Simulation summary

M-phase (P21/c) ZrO₂ (001) film with 8 layers of metal ions and vacuum on both sides, each surface carrying 2 added H₂O per 27 Å²
functional: r2SCAN+rVV10
remark: the same calculation in HSE06 missed its lab check; sensitive to the arrangement of H; the k-mesh can miss a band edge
depth of the bulk valence band maximum below the average of the two surface vacuum levels: 6.39 eV

slab model of the antipolar orthorhombic Pbca HfO₂ (211) surface (free-standing, 5 cation layers), Miller indices referred to a 10.0 × 5.2 × 5.0 Å cell, under -1.5% biaxial strain, clean surfaces
functional: one-shot HSE06 on r2SCAN+rVV10 orbitals and geometries
remark: this method missed its lab check; the k-mesh can miss a band edge
depth of the bulk valence band maximum below the average of the two surface vacuum levels: 8.51 eV

a free-standing (001) film of 6 cation layers cut from tetragonal (P42/nmc) Hf0.5Zr0.5O2, indexed on a 3.6 × 3.6 × 5.2 Å cell, Hf and Zr in alternate planes, with 2 × (O replaced by NH) on each face per 26 Å² cell
functional: one-shot HSE06 on r2SCAN+rVV10 orbitals and geometries
remark: this method missed its lab check; it may have no barrier to the lower form; sensitive to the arrangement of H; only metastable; the k-mesh can miss a band edge
depth of the bulk valence band maximum below the average of the two surface vacuum levels: 7.11 eV

isolated GaN(101̄0) slab of 6 cation planes built from the P6_3mc wurtzite phase, 1 adsorbed H₂O per face in a 2×1 cell (33 Å²)
functional: one-shot HSE06 on r2SCAN+rVV10 orbitals and geometries
remark: not checked against measurements; sensitive to the arrangement of H; the k-mesh can miss a band edge
ionization energy averaged over both surfaces: 5.10 eV
electron affinity referenced to the mean vacuum level of the two surfaces: 2.16 eV
calculated band-gap energy (counting any surface states): 2.94 eV

a free-standing (101) film of 6 cation layers cut from tetragonal (P42/nmc) HfO2, indexed on a 3.6 × 3.6 × 5.2 Å cell, bare, doped with 2 Dy for Hf and 1 O vacancy per 45 Å² cell, dopants in the outermost cation layer
functional: one-shot HSE06 on r2SCAN+rVV10 orbitals and geometries
remark: not checked against measurements; the doped film is only metastable; the k-mesh can miss a band edge; 4f levels left out
depth of the valence band maximum below the vacuum level of the face near the dopants: 7.71 eV
ionization energy (IE) on the side opposite the dopants: 7.79 eV
electron affinity of the surface near the dopants: 2.02 eV
far-side electron affinity: 2.11 eV
calculated band-gap energy (counting any surface states): 5.68 eV

free-standing α-Al₂O₃ in the corundum structure (R3̄c, (0001) slab, thickness = 8 cation layers), O exchanged for NH on both surfaces at 1 per 20 Å² each, indexed to lattice parameters 4.8, 4.8 and 13.0 Å
functional: r2SCAN+rVV10
remark: not checked against measurements; sensitive to the arrangement of H; the k-mesh can miss a band edge
ionization energy averaged over both surfaces: 5.33 eV
electron affinity referenced to the mean vacuum level of the two surfaces: 0.89 eV
calculated band-gap energy (counting any surface states): 4.44 eV